DFT results

[r2SCAN meta-GGA] PbFe2F6 (space group P-31m): density of states within about 0.2 eV of the Fermi level = 0.894 states/eV per atom, spin polarisation near the Fermi level = -100 %, largest spin moment on one atom = 3.717 μB
[r2SCAN meta-GGA] CoPtBr6 (space group C2/m, monoclinic), spins alternating (001) planes: largest spin moment on one atom = 2.565 μB
[CHGNet 0.3.0 (machine-learned potential)] RuMo3 (space group P21/m, monoclinic) (remark: doubtful: it relaxed to a cell whose proportions differ from the given one's by over 8%): volume = 15.5 Å³ per atom
[r2SCAN meta-GGA] Ba4AgP (space group P2/m, monoclinic): density of states within about 0.2 eV of the Fermi level = 0.807 states/eV per atom
[DFT-LDA] ordered Hf0.25Zr0.75S2 (space group C2/m, monoclinic), +5.4% shear strain between [010] and [100]: calculated band gap = 0.70 eV
[SevenNet-0 (machine-learned potential)] CsHI2 (space group I4/mcm, tetragonal), -0.5% uniaxial strain along [100]: volume = 45.9 Å³ per atom
[HSE06 hybrid DFT] BaLuAgS3 (space group Cmcm, orthorhombic): calculated smallest direct gap = 2.801 eV
[MACE-MPA-0 (machine-learned potential)] MgSO (space group Imm2, orthorhombic): volume = 14.7 Å³ per atom
[rSCAN] bismuth oxysulfide (space group Pnnm, orthorhombic), +1.5% biaxial strain in the (100) plane: mean electron effective mass = 0.22 electron masses
[GGA-PBEsol] Y2Mn3RuSi4 (space group P-4m2): formation energy = -0.73 eV per atom
[r2SCAN meta-GGA] CuOF (space group C2/m), on the lattice of AgOF: mean distance to the nearest neighbour = 1.755 Å, mean distance from the Cu site to its 6 nearest neighbours = 2.333 Å
[DFT-LDA] rock-salt HfN (space group Fm-3m): density of states within about 0.2 eV of the Fermi level = 0.294 states/eV per atom, mean Fermi velocity = 11.18 10⁵ m/s, shear modulus (Hill average) = 177.9 GPa, Young's modulus (Hill average) = 447.9 GPa, elastic constant C11 = 691.8 GPa, elastic constant C12 = 118.8 GPa [experimental value: shear modulus 141 GPa (isotropic average), Young's modulus 530 GPa (fcc), C11 679 GPa (rock salt), C12 119 GPa (rock salt)]
[SevenNet-l3i5 (machine-learned potential)] Cr2Fe3Ni4 (space group C2/m, monoclinic) (remark: without LO-TO splitting): highest zone-center phonon frequency = 272 cm⁻¹
[r2SCAN meta-GGA] ordered FrZn0.5Cd0.5As (space group P-6m2, hexagonal), +1.5% biaxial strain in the (0001) plane: lattice constant a = 4.508 Å, lattice constant c = 11.98 Å, density = 6.095 g/cm³, mean distance to the nearest neighbour = 3.048 Å, shortest distance from Fr to its first shell of neighbours = 3.939 Å, longest distance from Fr to its first shell of neighbours = 4.508 Å
[r2SCAN meta-GGA] Co5Pd (space group P-3m1, trigonal): formation energy = 0.05 eV per atom
[r2SCAN+rVV10] TiRuFeGe (space group F-43m): onset of strong absorption (10 per μm) = 1.251 eV, reflectance at 589 nm = 56.19 %, refractive index at 589 nm = 6.147, extinction coefficient at 589 nm = 2.246, refractive index at 193 nm = 1.480, extinction coefficient at 193 nm = 2.342